When orthorhombic Co3 Ir5 (Cmmm, #65) is calculated with r2SCAN, the G is 160 GPa, the E is 404 GPa, the negative ratio of transverse to axial strain is 0.26, the mass density is 17.9 g cm⁻³, the B is 281 GPa and the AU is 0.51.
We ran r2SCAN+rVV10 on orthorhombic Al1 Cs2 Na1 Sb2 (Ibam, #72) and found that its G is 9.5 GPa, its E is 24.5 GPa, its negative ratio of transverse to axial strain is 0.29, its mass density is 4.25 g cm⁻³, its B is 19.3 GPa and its AU is 1.8.
We ran r2SCAN on RhPdCuZn (F-43m) and found that its G is 54.2 GPa, its E is 148 GPa, its negative ratio of transverse to axial strain is 0.37, its mass density is 10.6 g cm⁻³, its B is 185 GPa and its AU is 4.9.
When tetragonal Ba1 Ga1 Ge2 Mg1 (I-4m2, #119) is calculated with r2SCAN, the G is 23.1 GPa, the E is 59.7 GPa, the negative ratio of transverse to axial strain is 0.29, the mass density is 5.23 g cm⁻³, the B is 47.2 GPa and the AU is 1.2.
When monoclinic Sr1 Te4 Y2 (P2/m, #10) is calculated with r2SCAN+rVV10, the G is 22.3 GPa, the E is 55.0 GPa, the negative ratio of transverse to axial strain is 0.23, the mass density is 5.06 g cm⁻³, the B is 34.1 GPa and the AU is 0.84.
When rhombohedral Ba2 Cl1 Cu1 O2 (R-3m, #166) is calculated with r2SCAN, the G is 15.5 GPa, the E is 41.9 GPa, the negative ratio of transverse to axial strain is 0.35, the mass density is 4.48 g cm⁻³, the B is 46.8 GPa and the AU is 0.54.
When monoclinic Bi1 Sb2 Sc4 Te1 (P2/m, #10) is calculated with r2SCAN+rVV10, the G is 42.4 GPa, the E is 106 GPa, the negative ratio of transverse to axial strain is 0.25, the mass density is 6.18 g cm⁻³, the B is 70.3 GPa and the AU is 0.94.
When monoclinic As1 Ba2 In2 Sn2 (C2/m, #12) is calculated with r2SCAN, the G is 14.4 GPa, the E is 37.0 GPa, the negative ratio of transverse to axial strain is 0.29, the mass density is 5.88 g cm⁻³, the B is 28.1 GPa and the AU is 2.6.
We ran r2SCAN on orthorhombic Cs1 F5 Pd2 (Imma, #74) and found that its G is 12.9 GPa, its E is 35.0 GPa, its negative ratio of transverse to axial strain is 0.35, its mass density is 5.32 g cm⁻³, its B is 36.7 GPa and its AU is 2.5.
When CaPdBi (Pnma) is calculated with r2SCAN, the G is 26.5 GPa, the E is 70.2 GPa, the negative ratio of transverse to axial strain is 0.32, the mass density is 8.14 g cm⁻³, the B is 63.5 GPa and the AU is 0.24.
We ran r2SCAN on cubic Mg3 N1 Pt1 (Pm-3m, #221) and found that its G is 62.8 GPa, its E is 158 GPa, its negative ratio of transverse to axial strain is 0.25, its mass density is 6.48 g cm⁻³, its B is 107 GPa and its AU is 0.00.
When orthorhombic Ca1 Ni1 Y1 (Cmcm, #63) is calculated with r2SCAN, the G is 18.6 GPa, the E is 47.9 GPa, the negative ratio of transverse to axial strain is 0.29, the mass density is 3.82 g cm⁻³, the B is 36.0 GPa and the AU is 0.69.
When tetragonal F6 Fe1 Mn2 (P4₂/mnm, #136) is calculated with r2SCAN+U, the G is 30.5 GPa, the E is 83.1 GPa, the negative ratio of transverse to axial strain is 0.36, the mass density is 4.01 g cm⁻³, the B is 98.2 GPa and the AU is 2.3.
We ran r2SCAN on tetragonal Hf1 Pd9 Zn2 (P4/mmm, #123) and found that its G is 51.5 GPa, its E is 141 GPa, its negative ratio of transverse to axial strain is 0.37, its mass density is 11.7 g cm⁻³, its B is 174 GPa and its AU is 1.7.
We ran r2SCAN on tetragonal Hf1 Ir1 Ni2 (P4/mmm, #123) and found that its G is 108 GPa, its E is 280 GPa, its negative ratio of transverse to axial strain is 0.29, its mass density is 14.9 g cm⁻³, its B is 221 GPa and its AU is 0.58.
We ran r2SCAN+U on cubic Mo2 O4 Zn1 (Fd-3m, #227) and found that its G is 41.9 GPa, its E is 116 GPa, its negative ratio of transverse to axial strain is 0.39, its mass density is 6.34 g cm⁻³, its B is 170 GPa and its AU is 0.06.